Simulation summary

| crystal | space group | case | functional | remark | result |
|---|---|---|---|---|---|
| trigonal BaPtBiO6 | P312 | O_i^0, 27-atom simulation cell | WC | - | density of states within about 0.4 eV of the Fermi level 0.572 states/eV per atom |
| monoclinic InGaBi2 | C2/m | - | HSE06 | - | calculated band gap 0.00 eV |
| monoclinic Ba3Ag4Sn2 | C2/m | - | LDA | doubtful: it includes the strain energy of another functional's geometry | energy of formation -0.39 eV/atom |
| hexagonal Mn3Ru3ZnP4 | P-6m2 | B_P (9-fold site), 1/12 substitution | PBEsol | - | substitution energy 0.86 eV |
| GaAl2As3 | P63mc | (10-10) surface, 10.4 Å film | GW (G0W0 from r2SCAN) | - | calculated smallest direct gap 2.326 eV |
| orthorhombic Hf2TaNbO8 | Cmm2 | Vac_O^0 (site 3 of 4), 24-atom cell, μ_i = μ_i(pure element) | MACE-MPA-0 (machine-learned potential) | - | defect formation energy 6.59 eV |
| RhAuCu2 | P4/mmm | neutral Au vacancy, 32-atom cell | SG4 | - | density of states within about 0.4 eV of the Fermi level 1.006 states/eV per atom |
| rhombohedral Hf5N4 | R-3m | O_N (site 2 of 2), 1/16 substitution | PBEsol | - | substitution energy -0.93 eV |
| SrMg2Ag | - | (001) thin film, roughly 13 Å in thickness, outermost Mg sites occupied by Li | PBEsol | - | mean distance to the nearest neighbour 2.916 Å; height between the outermost atoms 11.49 Å; distance from a replaced site to the nearest atom of the rest of the film 2.794 Å |
| MgPtPdGe | F-43m | - | PET-OMAD-S (machine-learned potential) | - | lowest optical phonon at the zone centre (negative if imaginary) 80.10 cm⁻¹ |
| Ni2InSn2 | Pmmn | - | MACE-MPA-0 (machine-learned potential) | - | energy of formation -0.13 eV/atom |
| cubic LiTaRuSi | F-43m | - | r2SCAN-L | - | mean electron mass 0.37 m_e |
| TiSn3S4Te4 | C2 | V substituting for Sn (next to 2 S and 4 Te), 1 in 6 | MACE-MPA-0 (machine-learned potential) | - | substitution energy -0.95 eV |
| Ca2N2S | C2/c | (010) surface, 5.8 Å film | PBEsol | - | surface energy 0.69 J/m2 |
| rhombohedral Sc4AgZn2Al | R-3m | - | N12 | doubtful: it includes the strain energy of another functional's geometry | energy of formation -0.32 eV/atom |
| epsilon-Fe2N-type W2C(11-20) | - | 5.2 Å thick film | HSEsol | doubtful: it includes the strain energy of another functional's geometry | surface energy 3.78 J/m2 |
| AcZn2VN4 | I-42m | - | PBEsol | - | volume 13.0 Å³/atom |
| Y7CoI12 | R-3 | - | MACE-MPA-0 (machine-learned potential) | - | bulk modulus 14 GPa |
| monoclinic SrScCuTe3 | P2_1/m | - | r2SCAN | - | hole mass (harmonic mean over directions) 0.469 m_e |
| Co2Pt | - | (001) thin film, approximately 11 Å thick | HSE06 | - | density of states within about 0.2 eV of the Fermi level 0.314 states/eV per atom; largest spin moment on one atom 2.259 μB |
| NaAgGa2S4 | I-4 | - | HSE12 | - | calculated widest gap near the Fermi level 3.335 eV; calculated gap between filled and empty levels 3.335 eV |
| orthorhombic MnVCrWO8 | Cmm2 | - | SevenNet-l3i5 (machine-learned potential) | - | volume 11.0 Å³/atom |
| ZrSi2O6 | C2/c | As substituting for O (site 3 of 3), 1 in 24 | r2SCAN+rVV10 | - | substitution energy 7.10 eV |
| monoclinic Pb4SnS4Se | C2/m | Vac_S^0 (next to 6 Pb), 30-atom simulation cell | PBEsol | - | calculated gap between filled and empty levels 0.048 eV |